Simulation summary

PdNiGeSi in Pmm2
functional: PW91
density of states within about 0.4 eV of the Fermi level: 0.292 states/eV per atom

Pt5Ga3 in Cmmm
functional: r2SCAN meta-GGA
density of states within about 0.4 eV of the Fermi level: 0.290 states/eV per atom

rhombohedral Ta2Nb2C3 in R3m, neutral missing tantalum atom (3-fold site), 28-atom supercell
functional: DFT (PBEsol)
density of states within about 0.4 eV of the Fermi level: 0.463 states/eV per atom

Mn6FeCu in Pm-3
functional: DFT (PBE)
remark: doubtful
density of states within about 0.4 eV of the Fermi level: 1.476 states/eV per atom

cubic LiIn3 in Pm-3m, gallium replacing indium, substituted fraction x = 1/24
functional: DFT (PBEsol)
density of states within about 0.4 eV of the Fermi level: 0.355 states/eV per atom

CuS2 in Pa-3, neutral S interstitial, 24-atom cell
functional: DFT (PBE)
density of states within about 0.4 eV of the Fermi level: 0.430 states/eV per atom

rhombohedral HfTiCO in R3m
functional: DFT (PBEsol)
density of states within about 0.4 eV of the Fermi level: 0.358 states/eV per atom

Ta2TiVB4 in P2/m
functional: WC
density of states within about 0.4 eV of the Fermi level: 0.263 states/eV per atom

orthorhombic Si2CGe in Pmc21, neutral missing silicon atom (site 2 of 2), 32-atom supercell
functional: DFT (PBE)
density of states within about 0.4 eV of the Fermi level: 0.132 states/eV per atom

TiVCo2Si2 in Pmn21
functional: DFT (PBEsol)
density of states within about 0.4 eV of the Fermi level: 0.801 states/eV per atom

CsAgF3 in I4/mcm, neutral Ag vacancy, 30-atom cell
functional: r2SCAN meta-GGA
density of states within about 0.4 eV of the Fermi level: 0.221 states/eV per atom

hexagonal Ti6BGaSi in P-6
functional: r2SCAN meta-GGA
remark: doubtful
density of states within about 0.4 eV of the Fermi level: 0.801 states/eV per atom